{"compound": "Li2CuAs", "space_group": "F-43m", "method": "DFT-HSE06", "formation energy [eV atom⁻¹]": -0.58}
{"compound": "rhombohedral F₁₈Pb₃Ti₄", "space_group": "R-3", "method": "DFT-r2SCAN", "formation energy [eV atom⁻¹]": -3.20}